Rb<sub>2</sub>As<sub>2</sub>SSe<sub>3</sub> [No. 1], Pb-on-As substitution (Pb<sub>As</sub>) (site 1 of 2), 1 of 8 replaced by r²SCAN+rVV10 → total spin magnetic moment of the cell 1 μB, maximum atom-resolved spin moment 0.190 μB
hafnium vanadium molybdenum oxide (HfV<sub>2</sub>MoO<sub>10</sub>) [No. 31], Ga-on-Hf substitution (Ga<sub>Hf</sub>), 1 of 4 replaced by DFT-PBEsol → total spin magnetic moment of the cell 0.998 μB, maximum atom-resolved spin moment 0.168 μB